Simulation summary

At the HSE06 level, a neutral O interstitial defect ($\mathrm{O_{i}}$) in Al$_5$AsSb$_4$ in Imm2 (50-atom supercell, referenced to the pure elements) (remark: doubtful: it includes the strain energy of another functional's geometry) shows an E$_{form}$ of -1.05 eV. At the PBEsol level, Al at the Cd position (AlCd) (site 5 of 5) in Cd$_5$Zn$_2$S$_7$ in P1 (1 out of 10) shows a ΔE$_{sub}$ of 0.07 eV. At the GFN1-xTB (tight binding) level, Ge$_{13}$Si in R3 shows a calculated E$_{LUMO}$ − E$_{HOMO}$ of 0.000 eV. At the PBEsol level, Pb at the Al position (PbAl) in C54 RuAl$_2$ (1 out of 32) shows a calculated E$_{LUMO}$ − E$_{HOMO}$ of 0.000 eV.